| formula | case | theory | remark | O K-edge XANES onset shift (same atom, with defect minus without) [eV] | shift in the center of gravity of the O K-edge absorption relative to the same atom without the defect [eV] |
|---|---|---|---|---|---|
| amorphous InGaZnO4 with a low mass density of 5.53 g cm⁻³ | O atom (of a hydroxyl; neighbours Ga at 1.95 Å (which has 4 O), Zn at 2.07 Å (5 O), Zn at 2.36 Å (5 O); H at 0.968 Å; 0.97 Å from the defect) at interstitial H (charge +1; as a hydroxyl; nearest metals Ga at 2.3 Å, Zn at 2.6 Å, Zn at 2.9 Å, Zn at 3.6 Å and Zn at 3.6 Å) | r2SCAN with a full core hole | such values missed their lab check; a learned potential made the glass; includes a lasting rearrangement of the glass | 1.53 | 0.55 |